monoclinic ordered Hf0.5Ti0.5SiO4 in Pm, No. 6, S substituting for O (site 8 of 8), on 1 of 32 sublattice sites; DFT-HSE06; substitution energy: 4.87 eV
rhombohedral Hf2NbMo3 in R-3m, No. 166, Ta substituting for Hf, on 1 of 8 sublattice sites; SevenNet-l3i5 (machine-learned potential); substitution energy: 0.49 eV
tetragonal ordered In0.875Ga0.125As in I-4m2, No. 119, Te substituting for As (next to 4 In), on 1 of 16 sublattice sites; DFT-PBEsol; substitution energy: 0.33 eV
PtIn2 in Fm-3m, Ta substituting for Pt, 1 in 8; DFT-PBEsol; substitution energy: 3.96 eV
Hf5Te4 in I4/m, P substituting for Te, 1 in 12; DFT-r2SCAN; substitution energy: -0.53 eV
orthorhombic YNi3Zn2 in Cmmm, No. 65, Hf substituting for Y, on 1 of 6 sublattice sites; r²SCAN+SOC; substitution energy: 0.56 eV
trigonal NbVC in P3m1, No. 156, S substituting for C (next to 6 V), on 1 of 12 sublattice sites; PET-MAD-S 1.6 (machine-learned potential); substitution energy: 0.03 eV
orthorhombic Pd7SnP2 in Fmmm, No. 69, Pt substituting for Pd (12-fold site), on 1 of 21 sublattice sites; optPBE-vdW; substitution energy: 0.19 eV